{"formula": "non-crystalline In–Ga–Zn oxide with [In]:[Ga]:[Zn] = 1:1:4", "case": "metal with the most spin at an O vacancy (charge +1)", "xc": "LAK on r²SCAN geometries", "remark": "not checked against measurements; a learned potential made the glass; the isotropic part lacks core polarization; such forms are almost never the stable ones; most sites may ionize in a larger cell", "average Fermi contact coupling A_iso of ⁶⁷Zn over the 10 sites where that is Zn [MHz]": 294, "lowest isotropic ⁶⁷Zn hyperfine coupling constant among 10 sites where that is Zn [MHz]": 219, "A_iso for ⁶⁷Zn (max, 10 Zn sites) [MHz]": 441, "A_iso of ⁶⁷Zn, 1σ scatter over 10 sites where that is Zn [MHz]": 76}
{"formula": "bare rutile SnO2(110)", "case": "ordered monolayer of the thiol C11H22S (R-SH → RS* + H*, R = undec-10-enyl, H* on a surface anion), 2.33 molecules per square nanometre, with 1 in the computational cell", "xc": "rev-vdW-DF2", "remark": "sensitive to the slab's thickness", "number of gauche defects in the chains [per cell]": 0, "average number of bonds between adsorbate and surface, N_b [per molecule]": 1, "S(molecule)–Sn(surface) bond length [Å]": 2.51}
{"formula": "amorphous gallium-zinc oxide (2:1 Ga:Zn)", "case": "Ga atom (bonded to 4 O; 3.40 Å from the defect) at interstitial H (charge -1; as H on metal; nearest metals Ga at 1.6 Å, Zn at 1.8 Å, Zn at 3.0 Å, Ga at 3.4 Å and Ga at 3.4 Å)", "xc": "HSE06 on r²SCAN geometries", "remark": "such values missed their lab check; a learned potential made the glass; usually not the lowest form at this charge; the sign means little, as η is near 1", "nuclear quadrupole coupling constant C_Q of ⁷¹Ga [MHz]": 20.3}
{"formula": "m-HfO2(001), bare and reconstructed, then with O replaced by 2 F at 0.9 per nm²", "case": "recoil ejection of HfF from the surface, outward-normal kick to the whole HfF group incl. shared ligands, 6 Hf-O and 1 F-Hf bonds to the surface, Hf 1.42 Å below the highest atom, 1.06 nm² cell, 0 K, one trajectory, 23.85 eV recoil, departing fragment = kicked atoms plus ligands that stayed on them, minus any that broke away", "xc": "r²SCAN molecular dynamics", "force pulling the departing fragment back at t = 100.01 fs [eV/Å]": 5.86, "force pulling the departing fragment back at t = 122.41 fs [eV/Å]": -0.89, "force pulling the departing fragment back at t = 149.62 fs [eV/Å]": 2.73, "force pulling the departing fragment back at t = 179.3 fs [eV/Å]": 1.54, "force pulling the departing fragment back at t = 211.15 fs [eV/Å]": 2.69, "force pulling the departing fragment back at t = 259.93 fs [eV/Å]": -0.18}
{"formula": "a-InGaZnO4 model prepared by cooling at 270 K/ps", "case": "Zn atom (bonded to 4 O; to 5 O without the defect; 3.92 Å from the defect) at an O vacancy (charge +2; the missing O was bonded to 1 In, 1 Ga and 1 Zn; nearest metals Zn at 1.9 Å, In at 2.2 Å, Zn at 2.5 Å, Ga at 3.1 Å and Zn at 3.4 Å)", "xc": "r²SCAN", "remark": "such values missed their lab check; a learned potential made the glass; includes a lasting rearrangement of the glass", "⁶⁷Zn C_Q [MHz]": 27.0, "EFG tensor asymmetry": 0.27}
{"formula": "product complex of the gas-phase ligand exchange Nb((CH3)3CN)(N(CH3)2)3 + SiH2I2 → Nb((CH3)3CN)(N(CH3)2)2I + SiH2IN(CH3)2", "case": "multiplicity = 1", "xc": "PW6B95-D3(BJ)//ωB97X-D3(BJ)", "remark": "not checked against measurements", "enthalpy relative to the separated reactants at 298 K [kJ/mol]": -162.1}
{"formula": "O vacancy with added 2 H near the interface of SiO2 on the polar faces of 4H-SiC", "case": "0.7 Å into a-SiO2 from interface 2 (a-SiO2 on C-face (000-1) 4H-SiC)", "xc": "HSE06", "remark": "one site in one model; not checked against measurements", "binding energy (positive if bound) relative to 2 separate atoms of interstitial H 7.0 Å into the 4H-SiC (Fermi level at the VBM of 4H-SiC) [eV]": 3.12, "binding energy (positive if bound) relative to 2 separate atoms of interstitial H 7.0 Å into the 4H-SiC (Fermi level at mid-gap of 4H-SiC) [eV]": 6.25, "binding energy (positive if bound) relative to 2 separate atoms of interstitial H 7.0 Å into the 4H-SiC (Fermi level at the CBM of 4H-SiC) [eV]": 4.02}
{"formula": "theta-Al2O3", "sg": "C2/m", "case": "Hf on Al's site next to Si on Al's site, in its lowest form at each charge", "xc": "r²SCAN", "remark": "the supercell may bias an open shell's anisotropy; not checked against measurements", "strain derivative of the defect formation energy, dE_f/dε, for biaxial tension in the (001) plane, q = -1, E_F at the VBM [meV/%]": -132, "∂E_form/∂ε for [100] uniaxial loading with free lateral relaxation, tensile strain positive, charge -1, Fermi energy at the VBM [meV/%]": 20}